a shorted capacitor of polar (Pca21) Hf0.5Zr0.5O2 (001) between ZrN(001) electrodes, 8 cation planes thick, ordered alloy, rock-salt ZrN strained to fit the film, abrupt single-domain model, polarization counted from cubic fluorite | LDA on r2SCAN+rVV10 geometries (remark: not checked against measurements) | out-of-plane E-field in the film (negative if depolarizing): -0.1 MV/cm
short-circuited TiN(111)/Hf$_{0.5}$Zr$_{0.5}$O$_2$(001)/TiN(111) capacitor with a polar Pca2_1 film and N-terminated electrodes, 8 cation planes (ordered alloy), rock-salt TiN under strain to fit the film, abrupt single-domain interfaces, polarization taken relative to cubic fluorite, top interface missing 1/2 O per outermost cation, polarized away from the top interface | RPBE on r2SCAN+rVV10 geometries (remark: not checked against measurements) | out-of-plane E-field in the film (negative if depolarizing): 10.2 MV/cm
short-circuited W(110)/Pca2_1-Hf$_{0.5}$Zr$_{0.5}$O$_2$(001)/W(110) heterostructure, bcc tungsten constrained to the film's in-plane cell, ordered alloy 8 cationic layers thick held at -1% biaxial strain, one domain, sharp interfaces, polarization defined against the cubic fluorite parent | LDA on r2SCAN+rVV10 geometries (remark: not checked against measurements) | out-of-plane E-field in the film (negative if depolarizing): 2.0 MV/cm
metal-ferroelectric-metal stack of (001)-oriented P4mm PbTiO$_3$ and Au(001) electrodes at zero bias, 17 cation monolayers, TiO$_2$ terminal planes, fcc Au metal strained in-plane to the ferroelectric, atomically sharp single-domain model | r2SCAN+rVV10 (remark: not checked against measurements; the electrode is strained by up to 5.7%; sensitive to the k-mesh; a band edge is near the Fermi level in r2SCAN+rVV10, so carriers may spill into the film) | out-of-plane E-field in the film (negative if depolarizing): -2.8 MV/cm
short-circuited Pt(111)/wurtzite AlN(0001)/Pt(111) capacitor, 8 cation planes thick, fcc Pt strained to fit the film, abrupt single-domain model, with 1 N removed and 1 O added for each outermost cation at its top interface, polarized away from the top interface | RPBE on r2SCAN+rVV10 geometries (remark: not checked against measurements; an electrode reconstructed) | out-of-plane E-field in the film (negative if depolarizing): 3.5 MV/cm
a shorted capacitor of polar (Pca21) Hf0.5Zr0.5O2 (001) between Ta-ended TaN(111) electrodes, 8 cation planes thick, ordered alloy, rock-salt TaN strained to fit the film, abrupt single-domain model, polarization counted from cubic fluorite, with 1/2 O added and 1/2 H added for each outermost cation at its top interface, polarized away from the top interface | RPBE on r2SCAN+rVV10 geometries (remark: not checked against measurements; an electrode reconstructed; a band edge may be pinned at the Fermi level) | out-of-plane E-field in the film (negative if depolarizing): 7.9 MV/cm
short-circuited Ru(0001)/Pca2_1-Hf$_{0.5}$Zr$_{0.5}$O$_2$(111)/Ru(0001) heterostructure, 6 cation planes, ordered alloy, hcp Ru strained to fit the film, single-domain abrupt model, P vs cubic fluorite, top-interface electrode layer of Pt instead of Ru, P↑ toward the top | PBEsol on r2SCAN+rVV10 geometries (remark: not checked against measurements) | out-of-plane E-field in the film (negative if depolarizing): 1.8 MV/cm
TiB$_2$(0001)/w-Zn$_{0.67}$Mg$_{0.33}$O(0001)/TiB$_2$(0001) junction in short circuit with B termination of both electrodes, 8-cation-layer monodomain film, minority cations ordered in zigzag chains, sharp interfaces, AlB$_2$-structure TiB$_2$ electrodes strained to the film lattice | LDA on r2SCAN+rVV10 geometries (remark: not checked against measurements; the electrode is strained by up to 7.3%; an electrode reconstructed; carriers spilled into the film in r2SCAN+rVV10, so barriers and fields reflect a pinned band edge, not the interface) | out-of-plane E-field in the film (negative if depolarizing): 11.3 MV/cm